r2SCAN+D3(BJ) predicts that a nanosheet of Ga2SeTe (space group P3m1, No. 156) (1 layer) has a ΔEf of -0.46 eV/atom.